Calculated properties

Task: estimate the ωB97M-V//ωB97X-D3(BJ) result for gas-phase fragmentation of the PtO(OH)₂⁻ anion to O⁻ and neutral Pt(OH)₂ (remark: not checked against measurements; unsure, as CCSD(T) disagrees; a ground state's spin is unsure).
Answer: ΔE of dissociation at 0 K 4.13 eV

Task: estimate the ωB97M-V//ωB97X-D3(BJ) result for the breakup of the free negative ion SbCl₅⁻ into SbCl₄⁻ and Cl fragments (remark: not checked against measurements).
Answer: ΔE of dissociation at 0 K 1.53 eV

Task: estimate the ωB97M-V//ωB97X-D3(BJ) result for the gas-phase dissociation SiH2(NMe2)⁺ → SiH2⁺ + NMe2 (remark: not checked against measurements).
Answer: ΔE of dissociation at 0 K 5.71 eV

Task: estimate the ωB97M-V//ωB97X-D3(BJ) result for the gas-phase dissociation MeNHNH2⁺ → CH3NNH2⁺ + H (parent molecule: methylhydrazine) (remark: not checked against measurements).
Answer: ΔE of dissociation at 0 K 2.80 eV